TaWCr2 (Fm-3m), (110) surface, 4.3 Å film | r²SCAN+rVV10 | workfunction 4.61 eV
rhombohedral Ti2Ta2Ru3Cu(11-20) (R3m, No. 160), 10.9 Å film | vdW-DF2 | workfunction 4.68 eV
HfPdAgIn (F-43m), (110) surface, 9.3 Å film | GGA-PBEsol | workfunction 4.47 eV
orthorhombic LaIrIn2(010) (Cmcm, No. 63), 10.2 Å film | rev-vdW-DF2 | workfunction 3.34 eV
FrK2CrO4 (I-42m), (100) surface, 6.4 Å film | GGA-PBEsol | workfunction 1.47 eV
tetragonal FePt4Ni3(100) (I4/mmm, No. 139), 5.7 Å film | r²SCAN | workfunction 5.16 eV
tetragonal PdAg4Zn5(101) (P4/mmm, No. 123), 9.1 Å film | GGA-PBEsol | workfunction 4.14 eV
LaIr2Al2 (P4/nmm), (100) surface, 6.4 Å film | r²SCAN | workfunction 4.00 eV
TiBi2, slab model of the (101) surface, about 9 Å thick | mBEEF | workfunction 4.14 eV
Sc2ZrN3 (P-3m1), (10-10) surface, 8.3 Å film | r²SCAN+SOC | workfunction 3.91 eV
orthorhombic Mo2Si3C5(010) (Imm2, No. 44), 7.6 Å film | DFT-LDA | workfunction 5.37 eV
PdNiSn4 (P4/mmm), (101) surface, 7.3 Å film | HSE | workfunction 4.47 eV
hexagonal ZrCoC(10-10) (P-62m, No. 189), 15.4 Å film | HSE12s (remark: doubtful) | workfunction 2.95 eV
YbZnPb, (10-10) film, about 8 Å thick, with Li for the outermost Zn | HSE12 | workfunction 3.76 eV
hexagonal SrPt2Ge(10-10) (P6_3/mmc, No. 194), 7.5 Å film | r²SCAN | workfunction 3.58 eV
tetragonal Ti2CrZn(110) (P4/mmm, No. 123), 4.3 Å film | vdW-DF2 | workfunction 3.64 eV
tetragonal NbZnGa(100) (P4/nmm, No. 129), 5.5 Å film | GGA-PBEsol | workfunction 4.50 eV
Ti2VMo2 (R-3m), (0001) surface, 9.0 Å film | HSEsol | workfunction 3.43 eV
orthorhombic Sc2NiAs(010) (Amm2, No. 38), 7.3 Å film | BEEF-vdW | workfunction 3.78 eV
monoclinic Ca3Sc2HfAs6(010) (C2/m, No. 12), 17.7 Å film | GGA-PBEsol | workfunction 4.15 eV
orthorhombic Zr3NbN3(001) (Cmcm, No. 63), 6.9 Å film | r²SCAN | workfunction 2.96 eV
trigonal Ti2TaRu6Al3(10-10) (P-3m1, No. 164), 3.7 Å film | r²SCAN | workfunction 4.28 eV
SrScPt2Zn (I-4m2), (100) surface, 8.3 Å film | r²SCAN+SOC | workfunction 3.35 eV
monoclinic In8Sn3(100) (C2/m, No. 12), 5.1 Å film | GAM | workfunction 3.97 eV